Simulation summary

| Compound | Space group | System | Method | Result |
|---|---|---|---|---|
| MoAs2Te2 | R3m | (0001) surface | r²SCAN+rVV10 | surface energy 0.17 J/m2 |
| Hf3MgS6 | No. 12 | - | r²SCAN+rVV10 | formation energy -1.73 eV/atom |
| CaO6Pb2Sr | No. 146 | - | HSE06 | net magnetic moment 0.00 μB/atom |
| Zr4C3O | Pm-3m | spin-orbit: if heavy | r²SCAN | phonon-limited resistivity at 300 K along the best direction in r2SCAN, with any correction for spin-orbit coupling 20.36 μΩ cm; ratio of the highest to the lowest resistivity by direction in r2SCAN, with any correction for spin-orbit coupling 1.00; phonon-limited resistivity at 77 K by Ziman's formula in r2SCAN, with any correction for spin-orbit coupling 1.66 μΩ cm; rise of the phonon-limited resistivity with temperature at 300 K 0.456 % per K; Drude lifetime of the electrons at 300 K in r2SCAN, with any correction for spin-orbit coupling 8.9 fs; plasma energy in r2SCAN, with any correction for spin-orbit coupling 5.20 eV |
| KCd6ScTe8 | P-3m1 | - | r²SCAN+rVV10 | shear modulus 14 GPa; Young's modulus 37 GPa |
| GdTaO3 | Ima2 | - | r²SCAN | formation energy -3.23 eV/atom |
| Bi2O6Sr | No. 162 | (0001) face | r²SCAN+rVV10 | ionization energy 5.61 eV |
| ScMoN2 | P63/mmc | - | PBEsol | shear modulus 121 GPa; Young's modulus 319 GPa |